Computed values

compound	space group	theory	result	lab value
LuPt2B	P6_222	r²SCAN	density 15.17 g/cm³; energy above the convex hull of competing phases -77 meV per atom; atomisation energy per atom 6.55 eV per atom; electronic density of states at the Fermi level N(EF) 0.19 per eV per atom	-
LiScBeP2	P3m1	r²SCAN	density 2.66 g/cm³; atomisation energy per atom 4.22 eV per atom	-
CrTi2O6	C2/c	GGA-PBE	density 3.97 g/cm³; electronic density of states at the Fermi level N(EF) 0.10 per eV per atom	-
rubidium germanium chloride	R3c	r²SCAN	density 2.81 g/cm³; energy above the convex hull of competing phases 25 meV per atom; atomisation energy per atom 3.19 eV per atom	-
Li5BiO4	C2	r²SCAN	density 5.03 g/cm³; energy above the convex hull of competing phases 82 meV per atom; atomisation energy per atom 3.92 eV per atom	-
Mn2CoRhP2	P2_1/m	GGA-PBE	density 7.53 g/cm³; energy above the convex hull of competing phases 33 meV per atom; atomisation energy per atom 4.86 eV per atom; electronic density of states at the Fermi level N(EF) 0.25 per eV per atom	-
ZnHfO3	R3c	r²SCAN	density 8.40 g/cm³; energy above the convex hull of competing phases 70 meV per atom; atomisation energy per atom 6.14 eV per atom	-
Cu2ZnO3	F222	r2SCAN+rVV10	density 6.05 g/cm³; energy above the convex hull of competing phases 38 meV per atom; atomisation energy per atom 4.13 eV per atom	-
Co4GeSi3	R3	r²SCAN	density 7.49 g/cm³; energy above the convex hull of competing phases 42 meV per atom; atomisation energy per atom 4.94 eV per atom; electronic density of states at the Fermi level N(EF) 0.17 per eV per atom	-
Hg3Te2Br2	I213	r2SCAN+D3	density 7.61 g/cm³; energy above the convex hull of competing phases -54 meV per atom	density = 7.59 g/cm³ (cubic, calculated from X-ray cell)
K2NiPdF6	Fm-3m	GGA-PBE	density 4.04 g/cm³; energy above the convex hull of competing phases 31 meV per atom; atomisation energy per atom 3.74 eV per atom	-
FeTa3O2	Cmcm	GGA-PBE	density 13.70 g/cm³; energy above the convex hull of competing phases 607 meV per atom; atomisation energy per atom 6.72 eV per atom; electronic density of states at the Fermi level N(EF) 0.50 per eV per atom	-